Computed values

* CdCl2-type MgCl₂, neutral Oᵢ center, biaxially strained by +2% in the (0001) plane, cell of 36 atoms: DFT (LDA) calculated widest gap near the Fermi level 3.488 eV, calculated gap between filled and empty levels 3.488 eV; vs measured: undoped MgCl2 (R-3m): band gap = 9.2 eV
* HfZrGe₂O₈ [C2, no. 5], neutral V_O center (site 2 of 2), 24-atom supercell: DFT (PBEsol) (remark: doubtful: it relaxed to a cell whose proportions differ from the given one's by over 8%) calculated widest gap near the Fermi level 2.701 eV, calculated gap between filled and empty levels 2.701 eV